rev-vdW-DF2 gives the reaction Cu(cyclo[CCHCHCHCH])(P(CH3)3)* → Cu(P(CH3)3)* + cyclo[CCHCHCHCH]* on Al/Cu-terminated η2-CuAl(001) (axes b < c < a) a TS Cu···C distance (bond cleavage) of 2.44 Å, a ν_imag of the transition state (magnitude, slab frozen) of 56 1/cm, a Q_ads^TS (Bader, net) of -1.37 e and a zero-point energy correction to the forward activation energy of -0.04 eV.
rev-vdW-DF2 gives the reaction Cu(P(CH3)3)(Cp)* → Cu(P(CH3)3)* + (Cp)* on Al-terminated θ-CuAl2(001) precovered with 16.4 H per nm² (slab area 1.83 × 10⁻¹⁴ cm² per cell) (remark: the saddle has no imaginary mode on a rigid slab; the surface itself rearranges; may include a further rebuilding of the surface) a TS Cu···C distance (bond cleavage) of 2.87 Å, a Q_ads^TS (Bader, net) of 0.43 e and a zero-point energy correction to the forward activation energy of -0.08 eV.